Calculated properties

formula & case & functional & remark & result \\
\hline
O interstitial near the interfaces of a HfO2/SiO2/Si(001) gate stack & 0.8 Å into Si from interface 1, upper Si(001)/SiO2 interface, 2 Si bonds at q = 0, 2 Si bonds at q = -2 & TASK & one site in one model; the defect moves or rebonds away from this site; not converged with the cell's size; its depth differs with its charge; the same calculation in HSE06 missed its lab check & transition level above valence band of Si (0/-2) 0.87 eV \\
N_Si–H complex near the SiO2/Si(001) interface (model 2) & 0.8 Å into the a-SiO2 from interface 1 & HSE06 & one site in one model; one charge is only metastable; includes a wider rearrangement of the stack; its depth differs with its charge; this method missed its lab check & transition level above valence band of Si (0/-1) 3.94 eV; transition level above valence band of Si (0/-2) 2.56 eV \\